[RPBE ΔSCF on r2SCAN+rVV10 geometries] clean RuAl(110) surface, C atom (bonded to O and Ru, and to 2 Ru and Al of the surface; one of 3 alike) of intact adsorbed tricarbonyl(2,3-dimethylbutadiene)ruthenium, areal coverage of 1.00 per square nanometer (remark: not checked against measurements; at best metastable, as a reacted form is lower): C 1s core-level shift (work function of the adsorbate-free surface added) with respect to C bound to O and Ru in gaseous Ru(dmbd)(CO)3 = -2.74 eV
[HSE06-D3(BJ)//r2SCAN+rVV10] amorphous Al2O3 surface bearing 7.2 OH groups per nm², reaction AlMe3 → AlMe2* + Me* (AlMe3 = trimethylaluminium) at a full inhibitor layer of bis(dimethylamino)dimethylsilane (bound by SiMe2(NMe2)2 + H* → SiC4H12N* + C2H7N; 1.8 per nm²), less one molecule per cell,, 1.11 nm² supercell (remark: not checked against measurements; one patch of a glass that a learned potential made; the slab has a lower form): energy of the transition state with respect to the separated reactants = -1.52 eV, activation barrier from the adsorbed state = 0.33 eV, change in transition-state energy due to the inhibitor (inhibited − uninhibited, most favorable site on each) = -0.20 eV, energy change of reaction from isolated reactants to adsorbed products = -1.95 eV
[rev-vdW-DF2 with spin-orbit coupling] ZrSe2 monolayer supported on a polar α-In2Se3-like Ga2Se3 monolayer, cells: 1×1 on 1×1, strained to fit: polar layer, polar-layer dipole: from away (initial) to toward ZrSe2 (final) (remark: not checked against measurements; rough, as the gap is nearly or fully closed): variation of the average electric potential at the ZrSe2 atomic positions, measured from the corresponding polar-layer average = 0.730 V
[HSE06 on r2SCAN geometries] amorphous indium gallium zinc oxide with an atomic ratio of In:Ga:Zn = 1:4:1, O atom (bonded to 1 In and 2 Ga; 2.06 Å from the defect) at interstitial H (charge +1; as a hydroxyl; nearest metals Ga at 2.5 Å, Ga at 2.5 Å, Ga at 2.7 Å, Ga at 2.7 Å and Ga at 2.8 Å) (remark: such values missed their lab check; a learned potential made the glass): oxygen-17 quadrupolar coupling C_Q = -4.73 MHz
[r²SCAN] Ca2CdPd2 [Immm], crystal structure from r²SCAN, cell edges a, b, c in order of increasing length: ballistic conductance per unit area across the (111) plane = 0.578 ×10¹⁵ S/m²
[r2SCAN+rVV10] clean TiN(100) surface, reaction MoO2Cl2 → MoO2Cl* + Cl* at a full inhibitor layer of 1,2,4-triazole (bound by triazole → C2H2N3* + ½ H2; 5.6 per nm²), 1.78 nm² supercell: reacting Mo–Cl bond distance at the saddle point = 3.43 angstrom, reacting Cl–Ti bond distance at the saddle point = 3.81 angstrom
[DD-PBE0] interstitial H in amorphous Ga-Zn oxide (Ga:Zn = 1:2), 156-atom sample no. 2 (remark: a learned potential made the glass; the activation energy is too high, to judge by measurements): long-range migration enthalpy Em from the ground-state site, q = +1 = 1.62 eV
[scalar-relativistic r2SCAN] an isolated pair of neutral Ir and Hg atoms, lowest electronic state found, spin-unrestricted: N↑ − N↓ at 0.5 Å separation = 1, N↑ − N↓ at 0.6 Å separation = 1, N↑ − N↓ at 0.7 Å separation = 1, N↑ − N↓ at 0.8 Å separation = 1, N↑ − N↓ at 0.9 Å separation = 1, N↑ − N↓ at 1 Å separation = 1
[HSE06 on r2SCAN geometries] melt-quenched amorphous InGaZnO4 (quench rate 270 K/ps), In atom (bonded to 5 O and 1 H; to 5 O without the defect; 1.91 Å from the defect) at an O vacancy holding one H (charge -1; as H on metal; the missing O was bonded to 2 In and 2 Zn; nearest metals Zn at 1.9 Å, In at 2.0 Å, In at 2.5 Å, Zn at 2.8 Å and In at 3.5 Å) (remark: such values missed their lab check, which had only other elements; a learned potential made the glass; metals trap two of the electrons, and in HSE06 such forms are almost never as stable as charge +1; includes a lasting rearrangement of the glass): C_Q(¹¹⁵In) = 244 MHz
[r2SCAN+rVV10//rev-vdW-DF2] the reaction SiOCH(CH2N(CH3)2)(CH3)* → dmap* + Si* on Si-terminated NiSi2(111), dmap: 1-dimethylamino-2-propoxide (remark: not checked against measurements): reaction energy at infinite separation of the adsorbed species = -0.64 eV
[PBE0-D3(BJ)//ωB97X-D3(BJ)] gas-phase conversion of SiH(CH3)3 to CH3SiH(CH3)SiH3 via silylation by SiH4 with release of CH4 (remark: not checked against measurements): H(products) − H(reactants) at 298 K = -6.1 kJ/mol
[r²SCAN] interfacial Al in the Mo(110)/N-TiN(111) coincidence interface (N-terminated TiN), one solute atom per 0.98 nm², with TiN strained 0.2% and -2.7% to fit a 14:13 surface-cell match at 0.8° rotation (remark: this method missed its lab check; an idealized interface, with no sites tried inside the TiN; the fracture surfaces are metastable): change in Griffith work of interfacial separation per solute atom (Rice-Wang, negative if embrittling), solute on the molybdenum fracture surface = -0.94 eV, change in the Griffith work of interfacial separation due to the solute (solute on the Mo fracture surface) = -0.15 J m⁻²